{"compound": "Ba₂GeO₄", "space_group": "P2₁/m, monoclinic", "method": "HSE06", "mean distance from Ge to its 4 nearest neighbours [Å]": 1.762}